Computed values

We ran HSE06 ΔSCF on r2SCAN geometries on a metal with a share of the trapped electrons at interstitial H (charge -1; with two electrons trapped on metals) in amorphous In-Ga-Zn oxide (In:Ga:Zn = 3:1:2) (remark: not checked against measurements; a learned potential made the glass; without the cell's charged background, about 0.2 eV higher per unit of positive charge; most sites may ionize in a larger cell; some sites aren't minima in HSE06; most sites include a lasting rearrangement of the glass; most sites are probably less stable than at charge +1) and found that its core-level In 3d binding-energy shift (relative to its element's mean in the defect-free film, mean over 34 sites where that is In) is -0.51 eV, its core-level In 3d binding-energy shift (relative to its element's mean in the defect-free film, lowest of 34 sites where that is In) is -1.31 eV, its core-level In 3d binding-energy shift (relative to its element's mean in the defect-free film, highest of 34 sites where that is In) is -0.03 eV, its core-level In 3d binding-energy shift (relative to its element's mean in the defect-free film, mean over the 16 sites where it's bonded to 4 O) is -0.44 eV and its core-level In 3d binding-energy shift (relative to its element's mean in the defect-free film, mean over the 8 sites where it's bonded to 5 O) is -0.59 eV.
When the complex formed by titanium on the hafnium site and a silicon vacancy (Ti_{Hf}–V_{Si}) in HfSiO4 (I4_1/amd) (spin-1/2 center with charge -3, near-Cs symmetry) is calculated with DD-PBE0 on HSE06 geometries, the net spin on all the Hf atoms is -0.01 electrons, the net spin on all the O atoms is 1.00 electrons, the net spin on all the Si atoms is 0.01 electrons and the net spin on all the Ti atoms is 0.00 electrons.
We ran rev-vdW-DF2 on the band of the symmetric N-C stretch of CH3 bonded to N (mixed with the N-N stretch of NH bonded to Hf and N; one mode per cell) at the reacting site after the step O-HfCl3* + Me2NNH2 → O-HfCl2(NHNMe2)* + HCl (earlier: HfCl4 binds at O-H and loses Cl as HCl) on Q³ α-cristobalite SiO2(101) surface (4.9 SiOH nm⁻²) (1.6 nm² surface cell) (remark: not checked against measurements; the product may have lower forms) and found that its infrared intensity (per cell, field normal to the surface) is 1.5 km/mol.
When the complex formed by fluorine on the oxygen site and nitrogen on the oxygen site (F_{O}–N_{O}) in o-HfO2 (Pca2_1) (charge +1, spin 1/2, on the O site with 3 Hf at a mean 2.10 Å and the O site with 3 Hf at a mean 2.10 Å, about C1 symmetry, nucleus: O with 3 Hf at 2.03 to 2.17 Å, 2.63 Å from the atom with the most spin) is calculated with DD-PBE0 on HSE06 geometries (remark: the electron may be partly the host's own), the isotropic ¹⁷O hyperfine coupling a is -16.0 MHz, the axial ¹⁷O hyperfine coupling b (A∥ = a + 2b) is -8.07 MHz, the quadrupole coupling eQVzz/h of ¹⁷O is 1.82 MHz and the net spin on the atom (in its Voronoi cell) is 0.047 electrons.
When SiCl4* → SiCl3* + Cl* on the Si-terminated NiSi2(111) surface with 3.5 CH3/nm² preadsorbed (supercell area of 1.15 nm²) is calculated with RPBE//rev-vdW-DF2 (remark: the saddle is mainly another motion than the bond's breaking; the reactant is unbound in this method, so this means little), the activation barrier from the adsorbed reactant is 1.49 eV.
When the removal of one surface atom as Si(g) on H-passivated Si0.5Ge0.5(100)-2×1 (1 H/dimer atom) at an added O coverage of 19.6 atoms nm⁻² (1.23 nm² supercell) is calculated with HSE06//r2SCAN+rVV10 (remark: not checked against measurements; a rebuilt layer, which a real surface needn't reach; an upper bound; one random arrangement of the alloy), the removal energy (at the easiest site found, with any ligands taken from the surface) is 8.00 eV.
When CHNH(ads) → HCN(ads) + H(ads) on RuAl(110) with mixed Al/Ru termination is calculated with r2SCAN+rVV10//rev-vdW-DF2 (remark: not checked against measurements; the slab's lower magnetic state isn't used), the reaction energy (each species adsorbed separately) is -0.47 eV.
When polar orthorhombic HfO2 (space group Pca2_1) with 6.25% of the cations replaced by Y and 3.12% by Mo (zero external stress, one Hf29Y2MoO64 SQS supercell, one domain, index 1 for the long axis and 3 for the polar axis, pointing along P relative to fluorite) is calculated with r2SCAN+rVV10 (remark: not checked against measurements), the piezoelectric constant d33 is -2.2 pm/V, the piezoelectric constant d31 is -3.6 pm/V, the piezoelectric constant d32 is -2.1 pm/V, the piezoelectric constant d15 is -2.7 pm/V, the piezoelectric constant d24 is 7.4 pm/V and the piezoelectric constant d33,f of a clamped film (along c) is -3.87 pm/V.
We ran HSE06 on r2SCAN geometries on P63mc GaN containing 1.2×10²¹ cm⁻³ of Hf_Ga substitutional defects (2.78% of Ga sites) (periodically doped with neutral impurities, r2SCAN cell parameters from before doping, excluding SOC) (remark: this method missed its lab check) and found that its calculated change in the band gap on doping (between the host-like band edges) is -0.054 eV.
When monoclinic Hf0.5Zr0.5O2 (P21/c) alloyed with Ga and P at 3.12% and 3.12% of the metal sites, respectively (zero external stress, random alloy modelled by one Hf15Zr15GaPO64 SQS) is calculated with r2SCAN+rVV10, the density is 7.723 g/cm³ and the effective polar phonon frequency is 344 cm-1.
When a shorted capacitor of polar (Pca21) Hf0.5Zr0.5O2 (001) between Ti(0001) electrodes (8 cation planes thick, ordered alloy, hcp Ti strained to fit the film, abrupt single-domain model, polarization counted from cubic fluorite, planes counted from the interface that the polarization points away from) is calculated with r2SCAN+rVV10 (remark: not checked against measurements; the film became distorted at an interface), the out-of-plane polar cation-anion offset in cation plane 2 is 0.26 Å, the out-of-plane polar cation-anion offset in cation plane 3 is 0.27 Å, the out-of-plane polar cation-anion offset in cation plane 4 is 0.27 Å, the out-of-plane polar cation-anion offset in cation plane 5 is 0.27 Å, the out-of-plane polar cation-anion offset in cation plane 6 is 0.26 Å and the out-of-plane polar cation-anion offset in cation plane 7 is 0.18 Å.
We ran r2SCAN ΔSCF on r2SCAN+rVV10 geometries on a C atom (bonded to H, O and 2 C) of intact adsorbed AlMe2(OiPr) on hydroxylated monoclinic ZrO2(-111) surface (4.5 bridging OH/nm²) (θ = 0.75 nm⁻²) (remark: not checked against measurements; a bond of the surface opens) and found that its core-level C 1s binding-energy shift (relative to C bonded to H, O and 2 C in gaseous AlMe2(OiPr)) is -0.92 eV, its initial-state part of the C 1s shift (relative to C bonded to H, O and 2 C in gaseous AlMe2(OiPr)) is 0.28 eV and its final-state (screening) part of the C 1s shift (relative to C bonded to H, O and 2 C in gaseous AlMe2(OiPr)) is -1.20 eV.
We ran RPBE//rev-vdW-DF2 on the reaction AlH3(N(CH3)3)* → AlH2(N(CH3)3)* + H* on Al-terminated Al3Ta(110) precovered with 7.2 CH3 per nm² (1.4 nm² cell) (remark: the layer has a lower arrangement that the search missed; only an estimate, as no saddle converged; the clean surface's value is doubtful) and found that its energy of the transition state less that on the clean surface, both relative to the gas is 1.19 eV.
When the band of the Si-H stretch of SiH bonded to three Si (one mode per cell) beside the reacting site before the step SiH3CH3(g) → SiH2CH3* + H* (at two bonded surface atoms (bare Si and bare Si)) on otherwise hydrogen-terminated Si(110) surface (1.3 nm² surface cell) is calculated with PBEsol, the mean length of the stretching bonds is 1.507 Å.
When Ar at the coincidence interface of Cu(111) with Ru(0001) (one solute atom per 0.72 nm², matched at 13:12 surface cells, rotated by 16.1°, Ru strained by -2.7% and -2.7%) is calculated with r2SCAN (remark: this method missed its lab check; an idealized interface, with no sites tried inside the Ru; the conductor would break within itself first), the Rice-Wang change in the work of separation per solute atom (negative if embrittling) (solute on the Cu fracture surface) is -5.49 eV and the change in the work of separation per area (solute on the Cu fracture surface) is -1.22 J/m².
When an N vacancy near the interface of SiO2 on polar Al0.25Ga0.75N surfaces (5.9 Å into the Al0.25Ga0.75N from interface 2, the N face, (000-1), of Al0.25Ga0.75N against SiO2, total charge +2, reaction: H in the N vacancy → the vacancy + H on a nearby anion) is calculated with HSE06 + transition-state theory with a kT/h prefactor (remark: one path at one site in one model; not checked against measurements), the log10 of the zero-point-corrected forward rate per second (at 125 °C) is -17.3 and the log10 of the zero-point-corrected forward rate per second (at 400 °C) is -4.7.
We ran r2SCAN+rVV10 on r2SCAN geometries on an excess Hf atom in non-crystalline Si3N4 (total charge +3, E_F halfway between the band edges, sample mean over cells with the metal at each cell's lowest-energy site) (remark: not checked against measurements; a learned potential made the glass; the guest binds to a flaw of the glass in some cells; charge or spin leaves the guest in some cells) and found that its solution energy (against bulk Hf) is 1.61 eV and its solution energy (against a free Hf atom) is -5.07 eV.
We ran r2SCAN on dissolved Sc in Ni3Si (Pm-3m) (rich limits set by the pure elements or spontaneous vacancies, ignoring other compounds) (remark: this method missed its lab check; this route is in doubt) and found that its equilibrium activation energy of diffusion by Ni vacancies, from its most stable site (Ni-rich) is 3.97 eV and its equilibrium activation energy of diffusion by Ni vacancies, from its most stable site (Si-rich) is 1.82 eV.
We ran rev-vdW-DF2 on CH3CH2CH2CH_ads on rhodium (100) and found that its shortest bond from adsorbate C to surface Rh is 2.04 Å, its shortest bond from adsorbate H to surface Rh is 1.90 Å, its C-H bond length within the adsorbate is 1.25 Å and its longest C-C bond length within the adsorbate is 1.54 Å.
We ran DD-PBE0 on HSE06 geometries on Be on Ga's site next to Be on Ga's site in β-Ga2O3 (C2/m) (charge -1, spin 1/2, on the Ga site with 4 O at a mean 1.84 Å and the Ga site with 4 O at a mean 1.84 Å, about Cs symmetry, nucleus: O with 2 Be at 1.81 Å and 1 Ga at 2.12 Å, with the most spin) and found that its isotropic ¹⁷O hyperfine coupling a is -62.4 MHz, its axial ¹⁷O hyperfine coupling b (A∥ = a + 2b) is -134 MHz, its quadrupole coupling eQVzz/h of ¹⁷O is -13.6 MHz and its net spin on the atom (in its Voronoi cell) is 0.896 electrons.
When O-deficient site (V_O) with added N close to the a-HfO2/a-InGaZn4O7 interface (z = 0.9 Å into amorphous InGaZn4O7, with z = 0 at interface 2) is calculated with HSE06 (remark: one site in one model; shallow levels aren't counted; the defect moves or rebonds away from this site; includes a wider rearrangement of the stack; a more oxidized form may be more stable), the stable charge with the Fermi level at the VBM of amorphous InGaZn4O7 is 5 e.
We ran r2SCAN+rVV10//rev-vdW-DF2 on the surface reaction CH2CHCH2* + O* ⟶ CH2CHCH* + OH* on the Pt(111) slab (remark: not checked against measurements) and found that its reaction energy (each species adsorbed separately) is 0.16 eV.
When the reaction Hf-O + NH3 → Hf-NH2 + H-O of one molecule with one Hf-O bond in amorphous La2Hf2O7 (at one 2.02 Å bond picked as typical, with the attacked Hf bonded to 6 O, and the leaving O to 2 Hf and 1 La at angles of 104° and 138° to the bond) is calculated with PBE0-D3(BJ) on r2SCAN+rVV10 geometries (remark: not checked against measurements; a learned potential made the glass; other bonds change too; the search is unsure in glasses with a metal), the energy of the molecule beside the bond before it reacts (relative to the free gas and the empty glass) is 0.95 eV.
When vacancy-mediated migration of scandium in WC (P-6m2) (occupying the W lattice site, associated with a missing W atom) is calculated with RPBE on r2SCAN geometries (remark: not checked against measurements; may not be converged with the cell's size), the solute-vacancy binding energy (positive if they attract) is 0.69 eV.
We ran ωB97M-V/SMD//B3LYP-D4 on Nb–O bond cleavage in NbO(OH)2-ONbO(OH)2 (a cluster model of Nb2O5) by H2O2 in aqueous solution with the reagent's O–O bond left intact (with 3 extra explicit water molecules and 1 M etchant, route where the new group first attaches to the metal) (remark: this method missed its lab check; another path, with a much lower barrier, may be taken instead; rough, as its top isn't a saddle; the metal has fewer neighbors than in many solids, so may react far more easily than its film; the metal may hold too few waters; ωB97M-V's barriers on metals are below measured ones; forms with a further bridge, which can be much lower, were left out) and found that its gas-phase electronic part of the Gibbs energy barrier at 25 °C is 70.1 kJ/mol, its continuum solvation part of the Gibbs energy barrier at 25 °C is -28.2 kJ/mol, its zero-point part of the Gibbs energy barrier at 25 °C is -3.5 kJ/mol, its thermal enthalpy part of the Gibbs energy barrier at 25 °C is -0.1 kJ/mol and its entropic (-TΔS) part of the Gibbs energy barrier at 25 °C is -1.9 kJ/mol.
We ran harmonic transition-state theory on rev-vdW-DF2 on the surface reaction ZrF2* + H* → ZrF* + HF* on D0₂₃-structured ZrAl3(110) terminated by Al (remark: this method missed its lab check on barriers; the saddle is only one stage's, and another may be higher; DFT didn't follow the whole path) and found that its log10 of the forward rate constant in s⁻¹ (200 °C, per site at unit coverages) is -10.5, its log10 of the forward rate constant in s⁻¹ (300 °C, per site at unit coverages) is -6.2, its log10 of the forward rate constant in s⁻¹ (400 °C, per site at unit coverages) is -3.2 and its log10 of the backward rate constant in s⁻¹ (300 °C, per site at unit coverages) is 11.0.
When adsorbed CH3C(CH3)N on Al-terminated NiAl(100) is calculated with rev-vdW-DF2 (remark: this method missed its lab check), the formation energy (against CH4(g), NH3(g) and H2(g)) is 1.02 eV.
We ran collision-limit rate theory on PW6B95-D3(BJ)//ωB97X-D3(BJ) on the gas-phase protolysis RhCl(PF3)2 + H2O2 → Rh(OOH)(PF3)2 + HCl (remark: the same calculation in ωB97M-V missed its lab check on rates; no saddle was found, and the real rate may be far lower) and found that its log10 of an upper bound on the rate constant in cm³ molecule⁻¹ s⁻¹ (100 °C, high-pressure limit) is -14.4, its log10 of an upper bound on the rate constant in cm³ molecule⁻¹ s⁻¹ (200 °C, high-pressure limit) is -13.6, its log10 of an upper bound on the rate constant in cm³ molecule⁻¹ s⁻¹ (300 °C, high-pressure limit) is -13.0 and its log10 of an upper bound on the rate constant in cm³ molecule⁻¹ s⁻¹ (400 °C, high-pressure limit) is -12.6.
We ran harmonic transition-state theory on optB88-vdW//rev-vdW-DF2 on the reaction Ru(EtCp)2* → Ru(cyclo[C(CHCH3)CHCHCHCH])(EtCp)* + H* on Ru(0001) (remark: the same calculation in rev-vdW-DF2 missed its lab check on barriers; an adsorbate's ring lies on the surface, and has nearly left its metal) and found that its log10 of the backward rate constant in s⁻¹ (300 °C, per site at unit coverages) is -7.4.
We ran r2SCAN on r2SCAN+rVV10 geometries on the reaction Si-Si + H2S → Si-SH + H-Si of one molecule with one Si-Si bond in a-Si:H with 10 at.% H (H12Si108 model) (averaged over 3 representative bonds) (remark: barely checked against measurements; a learned potential made the glass; some cells of the glass have a lower form; probably about 0.2 eV too low, to judge by coupled cluster on molecules; many such bonds gave no path; at some sites the attacked bond doesn't fully break) and found that its transition-state energy (relative to the free gas and the empty glass) is 2.38 eV.
We ran r2SCAN on HSE06 geometries on the complex formed by boron on the silicon site and antisite nitrogen on the oxygen sublattice (B_{Si}–N_{O}) in sinoite (Si2N2O) (charge -1, spin 1/2, about C1 symmetry, nucleus: N with 1 B at 1.60 Å and 2 Si at 1.70 to 1.71 Å, 2.43 Å from the atom with the most spin) (remark: in a test radical the isotropic part was over 25% off the all-electron value) and found that its isotropic ¹⁴N hyperfine coupling a is 16.7 MHz and its axial ¹⁴N hyperfine coupling b (A∥ = a + 2b) is 3.68 MHz.
We ran r2SCAN on fluorine on the oxygen site (F_{O}) in alpha-NbO2 (I4_1/a) (site 16f (3 × Nb, mean bond length 2.08 Å)) and found that its Bader charge of the F atom (defect charge +1) is -0.78 e.